Formula & System & Functional & Remark & Result \\
\hline
amorphous mixed oxide of indium, gallium and zinc in the atomic proportions 1:1:2 & Zn atom (with a share of the trapped electrons; neighbours O at 1.94, 1.96 and 2.16 Å; nearest metal Zn at 2.53 Å; 2.77 Å from the defect) at interstitial H (charge -1; as a hydroxyl; nearest metals Ga at 2.5 Å, Zn at 2.8 Å, In at 2.9 Å, Ga at 3.0 Å and Zn at 3.3 Å) & HSE06 ΔSCF on r2SCAN geometries & not checked against measurements; a learned potential made the glass; metals trap two of the electrons, and in HSE06 such forms are almost never as stable as charge +1; includes a lasting rearrangement of the glass; without the cell's charged background, about 0.2 eV higher per unit of positive charge & core-level Zn 2p binding-energy shift (relative to its element's mean in the defect-free film) 0.19 eV \\
clean W(110) & reaction Mo(C6H6)2 → Mo(C6H6)* + C6H6* at a full inhibitor layer of acetic acid (bound by AcOH → C2H3O2* + ½ H2; 7.4 per nm²), 10 Pa gas pressure, 1.48 nm² cell & transition-state theory on optB88-vdW//r2SCAN+rVV10 & not checked against measurements; a structure isn't fully relaxed; a surface atom is drawn up, over an unknown barrier; from a constrained structure, not a true saddle; includes a rearrangement of the surface; its electronic state is in doubt; the final products' energy is unknown; the inhibitors move aside, over an unknown barrier; with estimated vibrations & log10 of the net rate per site in s⁻¹, ignoring competing reactions (150 °C) -102.4; log10 of the net rate per site in s⁻¹, ignoring competing reactions (250 °C) -83.1; log10 of the net rate per site in s⁻¹, ignoring competing reactions (350 °C) -70.0 \\
Pd on Mo's site in free-standing monolayer 2H-MoS2 & - & rev-vdW-DF2 & a lower bound, as the guest's own compounds aren't counted; not checked against measurements & formation energy when neutral (Mo-rich, with Pd from fcc Pd) 5.13 eV; formation energy when neutral (S-rich, with Pd from fcc Pd) 2.46 eV \\
MeCp adsorbed on Al/Sc-terminated Al3Sc(111) & - & optB88-vdW//rev-vdW-DF2 & the same calculation in rev-vdW-DF2 missed its lab check & formation energy (against CH4(g) and H2(g)) 4.81 eV \\
bimolecular gas-phase exchange SiHCl$_{3}$ + SiH$_{2}$I$_{2}$ → SiHCl$_{2}$I + SiH$_{2}$ClI & - & transition-state theory with Eckart tunneling on ωB97M-V//ωB97X-D3(BJ) & not checked against measurements & log10 of the reaction probability per collision (100 °C, high-pressure limit) -28.7; log10 of the reaction probability per collision (200 °C, high-pressure limit) -23.8; log10 of the reaction probability per collision (300 °C, high-pressure limit) -20.6; log10 of the reaction probability per collision (400 °C, high-pressure limit) -18.3 \\
Si(100)-(2×1), with one F on each dimer atom & etch step (*Si)2(*SiF)GeF + HF(g) → (*Si)2GeF2 + *SiHF (HF breaking the Ge-Si dimer bond; Ge in place of the reacting Si atom), 1.18 nm² cell & ωB97M-V//r2SCAN+rVV10 & r2SCAN+rVV10 missed its lab check on barriers & activation barrier (from the adsorbed state) 1.79 eV; transition-state energy (relative to the separated reactants) 1.34 eV; reverse barrier 2.16 eV \\
cleavage of the Ge–Ge bond in Ge(OH)$_{3}$-GeH$_{3}$ (Ge cluster model) by F⁻ in aqueous solution & extra explicit waters: 3, etchant: 1 M, mechanism: associative & ωB97M-V/SMD//B3LYP-D4 & this method missed its lab check; the change with temperature is unreliable; ωB97M-V's barriers for Ge and SiGe are far above those from measured etch rates & Gibbs energy barrier at 80 °C (largest rise from the reactants or any minimum reached first) 143.1 kJ/mol; log10 of the Eyring rate per bond in s⁻¹ (80 °C, 1 mol/L of etchant) -8.3 \\
gas-phase reaction WO2(OtBu)2 → WO2(OH)(OtBu) + Me2C=CH2 & - & r2SCAN-D4//ωB97M-V & not checked against measurements & activation enthalpy at 298 K (one step) 159.5 kJ/mol \\
H at the Σ17 (410)[001] symmetric tilt grain boundary in fcc Cu & interstitial, 3.79 solute atoms/nm² & r2SCAN + Landauer transport & this method missed its lab check on pure metals' clean boundaries; may not be converged & specific resistance added to the clean boundary's 0.074 fΩ m²; specific resistance 0.203 fΩ m²; mean electron reflection probability 18.8 %; Landauer conductance per area 0.9227 ×10¹⁵ S/m² \\
non-crystalline Si$_{3}$N$_{4}$ with 4.3 surface NH$_{2}$ and 4.3 surface NH per square nanometer & reaction N-H* + SiH3(nBu) → N-SiH2(nBu)* + H2 (SiH3(nBu) = butylsilane), 1.16 nm² periodic slab model & r2SCAN+rVV10 & this method missed its lab check on barriers; its edge-sharing tetrahedra may be unusually reactive; one patch of a glass that a learned potential made; the slab has a lower form & activation barrier (from the adsorbed state) 1.54 eV; transition-state energy (relative to the separated reactants) 0.88 eV \\
WSSe monolayer stacked on a WSe$_{2}$ monolayer in the AbA BaB configuration with its Se-W-S planes running upward & sites labeled bottom to top, uppercase for anions and lowercase for cations, strained to the same lattice parameter & r2SCAN+rVV10 & not checked against measurements & valence band maximum relative to the vacuum above (at Γ) -5.829 eV; share of the valence band maximum on layer 1 from the bottom 20 %; share of the valence band maximum on layer 2 from the bottom 80 %; conduction band minimum relative to the vacuum above (at 0.55 of the way from Γ to K) -4.356 eV; share of the conduction band minimum on layer 1 from the bottom 65 %; share of the conduction band minimum on layer 2 from the bottom 35 % \\
clean Mo(110) & reaction [C6H5N]H* + GaCl3 → [C6H5N]GaCl2* + HCl at a full inhibitor layer of aniline (bound by aniline → C6H6N* + ½ H2; 2.6 per nm²), 10 Pa gas pressure, 1.54 nm² cell & transition-state theory on rev-vdW-DF2//r2SCAN+rVV10 & not checked against measurements; from a constrained structure, not a true saddle; the true top may be higher; with estimated vibrations & log10 of the net rate per site in s⁻¹, ignoring competing reactions (150 °C) -10.4; log10 of the net rate per site in s⁻¹, ignoring competing reactions (250 °C) -7.1; log10 of the net rate per site in s⁻¹, ignoring competing reactions (350 °C) -5.9 \\